intermetallic Ru2FeNiAl4 in No. 99 was studied in DFT-PBEsol, where its elastic constant C13 equals 140.4 GPa, its elastic constant C33 equals 324.3 GPa, its elastic constant C44 equals 129.1 GPa, its largest spin moment on one atom equals 0.515 μB, its Poisson's ratio (Hill average) equals 0.266 and its longitudinal speed of sound in a polycrystal equals 6.954 km/s.
intermetallic CaCuAuSn2 in No. 2 was studied in SevenNet-0 (machine-learned potential), where its formation energy equals -0.42 eV per atom.
Within SevenNet-l3i5 (machine-learned potential), cadmium hexafluorozirconate in No. 163 is found to have a volume of 17.7 Å³ per atom.
Within DFT-r2SCAN, intermetallic CaMg2Ir in No. 63 is found to have a longest distance from Ir to its first shell of neighbours of 3.044 Å.
Within EAM (force field), intermetallic Ag2CoAu9 in No. 12 is found to have a lowest optical phonon at the zone centre (negative if imaginary) of 46.58 cm⁻¹.
Within DFT-PBEsol, the lead cadmium fluoride PbCdF4 in No. 12 (constrained to the PbCuF4 lattice) is found to have a bulk modulus of 56 GPa.
the cobalt platinum germanide Co6PtGe4 in No. 156 (ε_biax = -3% in the (0001) plane) was studied in DFT-PBEsol, where its strain normal to the (0001) plane equals 4.127 %.
Within DFT-HSE06, RuSn8 in P-62m is found to have a formation energy of 0.03 eV per atom.
Ti3Co2PtSi3 in Cm was studied in DFT-r2SCAN, where its volume equals 14.7 Å³ per atom.
Sc2Cr2CSi2 in No. 12 (external pressure of 12 GPa) was studied in DFT (LDA), where its density of states within about 0.2 eV of the Fermi level equals 0.372 states/eV per atom.
Within DFT-PBEsol, Zn7HgSe7Te in P3m1 is found to have a volume of 23.9 Å³ per atom.
NiIrCu6 in P4/mmm (+2% biaxial strain in the (001) plane) was studied in AM05, where its density of states within about 0.2 eV of the Fermi level equals 0.666 states/eV per atom.
Sc2CS in R-3m was studied in r2SCAN-L, where its density of states within about 0.2 eV of the Fermi level equals 0.039 states/eV per atom.
Within PBEsol+DMFT, the tantalum molybdenum oxide TaMo3O8 in No. 148 (constrained to the TaRu3O8 lattice) is found to have a largest lasting moment of a d shell in the paramagnet of 1.864 μB and a largest instantaneous moment of a d shell of 2.309 μB.
Within SevenNet-l3i5 (machine-learned potential), Zr4C2AsO in No. 166 is found to have a volume of 14.8 Å³ per atom.
2H-barium nickelate (ε_biax = +1% in the (0001) plane) was studied in DFT-HSE06, where its calculated band gap equals 3.22 eV.
Within HSEsol, K3CeSb2S8 in No. 14 is found to have a calculated band gap of 2.57 eV.
carbon diselenide in No. 60 was studied in optB88-vdW, where its volume equals 29.2 Å³ per atom.
the cesium cobalt sulfide CsCoS2 in No. 160 (constrained to the CsIrS2 lattice) was studied in DFT-PBEsol, where its elastic constant C13 equals 19.64 GPa, its elastic constant C33 equals 94.66 GPa, its elastic constant C44 equals 27.00 GPa, its Poisson's ratio (Hill average) equals 0.210, its longitudinal speed of sound in a polycrystal equals 4.225 km/s and its transverse speed of sound in a polycrystal equals 2.560 km/s.
Within v2-sregTM, uranium nitride chloride in No. 129 (+3% uniaxial deformation along [001]) is found to have a net magnetic moment of 0.67 μB per atom.
the barium lead titanium oxide BaPbTi2O6 in No. 8 was studied in DFT-PBEsol (remark: doubtful: it relaxed to a cell whose proportions differ from the given one's by over 8%), where its volume equals 12.6 Å³ per atom.
Within HISS, intermetallic Mo4Cu3 in No. 69 (+1.2% uniaxial deformation along [001]) is found to have a calculated band gap of 0.00 eV.
Within MS-PBEl, MgHf3Pt2 in P4/mmm is found to have a density of states within about 0.2 eV of the Fermi level of 0.749 states/eV per atom.
Within DFT (LDA), PuOs2 in P63/mmc is found to have a net magnetic moment of 1.45 μB per atom.